First-principles data

Calculations on an O atom (bonded to 3 In and 1 Zn; 3.99 Å from the defect) at interstitial H (charge +1; as a hydroxyl; nearest metals Zn at 2.5 Å, In at 2.6 Å, In at 2.6 Å, In at 2.7 Å and In at 3.1 Å) in amorphous In-Zn oxide (In:Zn = 1:1) with LAK on r2SCAN geometries (remark: such values missed their lab check; a learned potential made the glass; includes a lasting rearrangement of the glass) yield a ¹⁷O quadrupolar coupling constant C_Q of 2.08 MHz. Calculations on the reaction O-H* + O-AlBr2* → (O)2AlBr* + HBr (later ligand exchange; following O-H* + AlBr3 → O-AlBr2* + HBr; the grafted Al is bonded to one O and two OH of the surface) on hydroxylated α-Al2O3(0001), with 15.3 bridging OH per nm² (1.37 nm² cell) with HSE06-D3(BJ)//r2SCAN+rVV10 (remark: not checked against measurements) yield a reaction energy to the separated products of 0.87 eV, an energy of reaction to the adsorbed products (desorption not included) of 0.39 eV and an E_des (product) of 0.48 eV. Calculations on interstitial Au in zinc-blende BP (F-43m) with hybrid DFT (HSE06) (remark: a lower state may be missing; a charge may not be stable; this method missed its lab check on levels) yield a zero-phonon energy for hole capture at a centre of charge 0 of 1.45 eV, a structural relaxation energy after a defect of charge 0 captures a hole of 0.40 eV, an average phonon energy for hole capture in charge state 0 of 30 meV, a Huang–Rhys factor (lower bound) for hole capture in the 0 charge state of 13.3, a classical hole capture barrier (q = 0) of 0.70 eV and a vertical emission energy for radiative hole capture by the 0 state of 1.05 eV. Calculations on an O vacancy near the interface of HfO2/SiO2 on Si(001) (model 2) (4.6 Å into the amorphous HfO2 from interface 3, the second interface of SiO2 with HfO2, at a site bonded to 3 Hf, Fermi level at the VBM of Si, against O2 molecules) with DFT (r2SCAN) (remark: one site in one model; not checked against measurements) yield a formation energy (q = 0) of 7.02 eV. With DD-r2SCAN, we obtain for the (B_{Ga} + V_{As}) complex in ZB GaAs (overall spin moment 1 μB when the defect charge is 0, 0 μB when it is -1, metastable arrangement when it is 0) (remark: the same atoms are lower as another defect; the pair isn't bound at some charges) a configuration-coordinate difference ΔQ between the q = 0 and q = -1 equilibrium geometries of 8.45 amu^½ Å and a largest atomic displacement between the 0 and -1 charge states of 0.74 angstrom. Calculations on a single Cl adatom on monolayer MoSe2 with DFT-PBEsol (remark: not checked against measurements) yield an E_b of the adatom relative to the free atom (negative = bound) of -1.200 eV. Calculations on the gas-phase dissociative ionization e⁻ + Te(NH2)(NEt2) → Te(NEt2) + NH2⁺ + 2 e⁻ with PBE0-D3(BJ)//ωB97X-D3(BJ) (remark: not checked against measurements) yield a thermodynamic threshold (T = 0 K) of 13.20 eV. With HSE06 ΔSCF on r2SCAN geometries, we obtain for non-crystalline In₂O₃ (quenched structure 7, no defects) (remark: such values missed their lab check; a learned potential made the glass) a change in the average core-level separation E_b(O 1s) − E_b(In 3d) compared with the In₂O₃ crystal of -0.18 eV. With HSE06 on r2SCAN geometries, we obtain for an In atom (with a share of the trapped electrons; neighbours O at 2.28, 2.29, 2.34 and 2.42 Å; H at 2.30 Å; nearest metal Zn at 2.81 Å; 1.68 Å from the defect) at an O vacancy with one H 2.1 Å away (charge -1; as H on metal; the missing O was bonded to 3 In and 1 Zn; the metals nearest to the vacant site are Zn at 1.7 Å, In at 1.7 Å, In at 2.1 Å, In at 2.6 Å and Zn at 3.6 Å) in amorphous In-Ga-Zn oxide (In:Ga:Zn = 2:1:2) (remark: such values missed their lab check, which had only other elements; a learned potential made the glass; it may ionize in a larger cell; metals trap two of the electrons, and in HSE06 such forms are almost never as stable as charge +1) a C_Q(¹¹⁵In) of -249 MHz and a quadrupole asymmetry parameter η of 0.36. Calculations on the reaction HCOOH* → HCO* + OH* on Ru(10-15) precovered with 8.9 O per nm² (1.35 nm² cell) with optB88-vdW//rev-vdW-DF2 (remark: the same calculation in rev-vdW-DF2 missed its lab check on clean surfaces' barriers; the barrier may be too high, as the path starts above the reactants' lowest state; the layer rearranges into a higher form than its reference, and a lower one may exist; the search may have missed a lower arrangement of the layer; any barrier to entering the layer is left out) yield an apparent activation barrier, referenced to the gas-phase reactant of 0.21 eV. Calculations on an O vacancy with added Cl near the interface of Al2SiO5 on GaN(0001) (0.8 Å into the amorphous Al2SiO5 from interface 1, the Ga face, (0001), of GaN against Al2SiO5) with HISS (remark: one site in one model; shallow levels aren't counted) yield a charge state stable throughout the band gap of GaN of 1 e. Calculations on a V_{N} center in h-BN (P6₃/mmc, #194) (total magnetic moment 0 μB for q = +1 and 1 μB for q = 0) with DD-r2SCAN (remark: such values missed their lab check) yield a FWHM at 0 K of the luminescence from electron capture by a centre of charge +1 of 0.39 eV and a FWHM at 0 K of the luminescence from hole capture by a centre of charge 0 of 0.61 eV.